{"compound": "Ta-Rh-Au compound TaRhAu", "space_group": "#107", "system": "-3.6% biaxial strain in the (001) plane", "method": "MVS", "reflectance at 589 nm [%]": 42.24, "refractive index at 589 nm": 4.079, "extinction coefficient at 589 nm": 1.566, "refractive index at 193 nm": 1.479, "extinction coefficient at 193 nm": 2.402}
{"compound": "strontium calcium ruthenium oxide (SrCaRu2O6)", "space_group": "#123", "system": "on the lattice of SrCaSn2O6", "method": "mTASK", "reflectance at 589 nm [%]": 14.69, "refractive index at 589 nm": 1.152, "extinction coefficient at 589 nm": 0.878, "refractive index at 193 nm": 1.675, "extinction coefficient at 193 nm": 1.000}
{"compound": "tantalum zirconium titanium oxide (TaZrTi2O8)", "space_group": "#89", "method": "DFT (PBEsol)", "reflectance at 589 nm [%]": 19.07, "refractive index at 589 nm": 2.547, "extinction coefficient at 589 nm": 0.084, "refractive index at 193 nm": 2.604, "extinction coefficient at 193 nm": 1.784}
{"compound": "Ge5CdSe4Te2", "space_group": "#25", "method": "DFT (PBEsol)", "reflectance at 589 nm [%]": 56.25, "refractive index at 589 nm": 3.639, "extinction coefficient at 589 nm": 3.428, "refractive index at 193 nm": 0.846, "extinction coefficient at 193 nm": 2.228}
{"compound": "Ba2Ag4CuGe3", "space_group": "P-4m2", "method": "DFT (PBEsol)", "reflectance at 589 nm [%]": 54.10, "refractive index at 589 nm": 2.184, "extinction coefficient at 589 nm": 2.983, "refractive index at 193 nm": 1.131, "extinction coefficient at 193 nm": 1.813}
{"compound": "MoSnS2Te2", "space_group": "#164", "method": "r2SCAN+rVV10", "remark": "doubtful: the cell's symmetry or starting geometry may have kept it from a lower structure", "reflectance at 589 nm [%]": 57.04, "refractive index at 589 nm": 2.597, "extinction coefficient at 589 nm": 3.353, "refractive index at 193 nm": 1.233, "extinction coefficient at 193 nm": 2.132}
{"compound": "SrO (strontium oxide)", "space_group": "#194", "system": "-1% biaxial strain in the (11-20) plane", "method": "DFT (PBEsol)", "reflectance at 589 nm [%]": 13.06, "refractive index at 589 nm": 2.132, "extinction coefficient at 589 nm": 0.000, "refractive index at 193 nm": 1.886, "extinction coefficient at 193 nm": 0.580, "observed": "unstrained SrO (Fm-3m): refractive index 1.87 (average index)"}
{"compound": "TaP (tantalum phosphide)", "space_group": "#63", "method": "WC", "reflectance at 589 nm [%]": 52.54, "refractive index at 589 nm": 3.485, "extinction coefficient at 589 nm": 3.042, "refractive index at 193 nm": 2.228, "extinction coefficient at 193 nm": 2.518}
{"compound": "A7 phosphorus", "space_group": "#166", "system": "-3% biaxial strain in the (0001) plane, other dimensions held", "method": "rev-vdW-DF2", "reflectance at 589 nm [%]": 62.09, "refractive index at 589 nm": 4.846, "extinction coefficient at 589 nm": 4.118, "refractive index at 193 nm": 1.089, "extinction coefficient at 193 nm": 3.165, "observed": "unstrained P (white, I-43m): refractive index 2.093 (at 657 nm)"}
{"compound": "chromium tin oxide (CrSn2O6)", "space_group": "#136", "system": "-1.6% uniaxial strain along [110]", "method": "DFT (PBEsol)", "reflectance at 589 nm [%]": 19.87, "refractive index at 589 nm": 2.500, "extinction coefficient at 589 nm": 0.480, "refractive index at 193 nm": 1.869, "extinction coefficient at 193 nm": 1.294}
{"compound": "InB4P3As2", "space_group": "#160", "method": "vdW-DF2", "reflectance at 589 nm [%]": 22.18, "refractive index at 589 nm": 2.368, "extinction coefficient at 589 nm": 0.910, "refractive index at 193 nm": 2.249, "extinction coefficient at 193 nm": 2.585}
{"compound": "corundum-type vanadium sesquioxide", "space_group": "#167", "system": "-1% biaxial strain in the (11-20) plane", "method": "DFT (PBEsol)", "remark": "doubtful", "reflectance at 589 nm [%]": 50.73, "refractive index at 589 nm": 2.245, "extinction coefficient at 589 nm": 2.774, "refractive index at 193 nm": 2.327, "extinction coefficient at 193 nm": 1.063}